compound & system & method & remark & ⁶⁷Zn C_Q [MHz] & quadrupole asymmetry parameter η \\
\hline
low-density a-InGaZnO4 (ρ = 5.24 g/cm³) & Zn atom (bonded to 4 O; 3.40 Å from the defect) (the higher in coupling of 2 such) at interstitial H (charge -1; as a hydroxyl; nearest metals Zn at 2.4 Å, Zn at 2.4 Å, Ga at 2.7 Å, In at 3.0 Å and Zn at 3.4 Å) & r2SCAN & such values missed their lab check; a learned potential made the glass; metals trap two of the electrons, and in HSE06 such forms are almost never as stable as charge +1; includes a lasting rearrangement of the glass & 22.1 & 0.09 \\